Simulation summary

formula; symmetry; theory; result
Lu1 Mo1 O6 Ra2; Immm; r2SCAN+U; "mean Bader basin volume (Ra) 24.6 Å³; mean Bader basin volume (Lu) 11.5 Å³; mean Bader basin volume (Mo) 9.3 Å³; mean Bader basin volume (O) 13.3 Å³"
Zr4In2N; I41/amd; r2SCAN meta-GGA; "mean Bader basin volume (Zr) 17.2 Å³; mean Bader basin volume (In) 28.0 Å³; mean Bader basin volume (N) 12.1 Å³"
As1 Br3 F6 S1; P21/c; r2SCAN+rVV10; "mean Bader basin volume (As) 5.0 Å³; mean Bader basin volume (S) 17.1 Å³; mean Bader basin volume (Br) 32.4 Å³; mean Bader basin volume (F) 14.9 Å³"
Br8 Rb1 Ti2; P-1; r2SCAN+U+rVV10; "mean Bader basin volume (Rb) 31.0 Å³; mean Bader basin volume (Ti) 11.1 Å³; mean Bader basin volume (Br) 40.0 Å³"
Al3 La2 Mn1; P63/mmc; r2SCAN meta-GGA; "mean Bader basin volume (La) 23.7 Å³; mean Bader basin volume (Mn) 20.2 Å³; mean Bader basin volume (Al) 22.2 Å³"
Mn5(SO3)2(SO4)(OH)4·2H2O; P21/m; r2SCAN+U; "mean Bader basin volume (Mn) 10.8 Å³; mean Bader basin volume (H) 2.0 Å³; mean Bader basin volume (S) 9.4 Å³; mean Bader basin volume (O) 15.5 Å³"
O8 P2 Pd1 Sr1; P-3; r2SCAN meta-GGA; "mean Bader basin volume (Sr) 17.2 Å³; mean Bader basin volume (Pd) 10.6 Å³; mean Bader basin volume (P) 2.9 Å³; mean Bader basin volume (O) 13.9 Å³"
Mg5 Zn24; I-43m; r2SCAN meta-GGA; "mean Bader basin volume (Mg) 6.1 Å³; mean Bader basin volume (Zn) 17.1 Å³"